DFT results

| Compound | Symmetry | Method | Result |
|---|---|---|---|
| monoclinic Y6Pd2C | P21/c | DFT-r2SCAN | resistivity times mean free path along worst axis 42.5 ×10⁻¹⁶ Ω m² |
| tetragonal HoZrSb | I4/mmm | r2SCAN+rVV10 | resistivity times mean free path along worst axis 24.6 ×10⁻¹⁶ Ω m²; spin polarisation of current 10 % |
| HfTa5W6 | Immm | DFT-r2SCAN | resistivity times mean free path along worst axis 8.18 ×10⁻¹⁶ Ω m² |
| La5Mg4Ag | P4/mmm | DFT-r2SCAN | resistivity times mean free path along worst axis 24.5 ×10⁻¹⁶ Ω m²; spin polarisation of current -4 % |
| tetragonal Mg6In2N | P4/mmm | DFT-r2SCAN | resistivity times mean free path along worst axis 16.9 ×10⁻¹⁶ Ω m² |
| monoclinic PtTe2Se2 | C2/m | r2SCAN+rVV10 | resistivity times mean free path along worst axis 95.0 ×10⁻¹⁶ Ω m² |
| hexagonal CaNi3AgB | P6/mmm | DFT-r2SCAN | resistivity times mean free path along worst axis 28.7 ×10⁻¹⁶ Ω m² |
| orthorhombic BaAg3Ga | Imma | DFT-r2SCAN | resistivity times mean free path along worst axis 28.0 ×10⁻¹⁶ Ω m² |
| orthorhombic Nb6Cr5Fe | Immm | DFT-r2SCAN | resistivity times mean free path along worst axis 10.8 ×10⁻¹⁶ Ω m²; spin polarisation of current -1 % |
| Fe2GaSi | P4/mmm | DFT-r2SCAN | resistivity times mean free path along worst axis 9.94 ×10⁻¹⁶ Ω m²; spin polarisation of current -8 % |
| Sr2Ni4Sb3As | P-4m2 | DFT-r2SCAN | resistivity times mean free path along worst axis 37.5 ×10⁻¹⁶ Ω m² |
| rhombohedral Ag6PdF12 | R-3 | DFT-r2SCAN | resistivity times mean free path along worst axis 93.5 ×10⁻¹⁶ Ω m²; spin polarisation of current -100 % |